Calculated properties

ZrMgSe3 (space group P6_3/mmc) was studied in r2SCAN+rVV10, where its net magnetization equals 0.00 μB per atom.
Within r2SCAN+U, Co2BaGeO6 (space group Cmcm) is found to have a net magnetization of 0.00 μB per atom.
TiCaSrO4 (space group P4/nmm) was studied in r2SCAN+rVV10, where its net magnetization equals 0.00 μB per atom.
Mg2SiO4 (space group P4/nmm) was studied in r2SCAN meta-GGA, where its net magnetization equals 0.00 μB per atom.
Rh2CoLi3O6 (space group C2/m) was studied in r2SCAN+U, where its net magnetization equals 0.00 μB per atom.
AlSi2Bi (space group C2/m) was studied in r2SCAN+rVV10, where its net magnetization equals 0.00 μB per atom.
Ni2O3H2 (space group R-3m) was studied in HSE06+D3, where its net magnetization equals 0.00 μB per atom.
MoO2 (space group Pbcn) was studied in r2SCAN+U, where its net magnetization equals 0.67 μB per atom.